Computed values

thermal atomic layer deposition of Ru on Ru(0001) using Ru(CO)5, HI and H2, pulsed in that order, doses: 10 Pa for 2 s then 100 Pa for 10 s then 100 Pa for 10 s, with 5 s purges | a mean-field microkinetic model on RPBE//rev-vdW-DF2 (worse than guessing on published processes) (remark: this model missed its lab check; the model has no sink for the precursor's carbon, so any that stays limits growth; unlimited, CVD-like growth from an endless supply of gas) | net Ru loading per cycle at T = 100 °C: 770 atoms/nm² | net Ru loading per cycle at T = 200 °C: 130000 atoms/nm² | net Ru loading per cycle at T = 300 °C: 140000 atoms/nm² | net Ru loading per cycle at T = 400 °C: 130000 atoms/nm²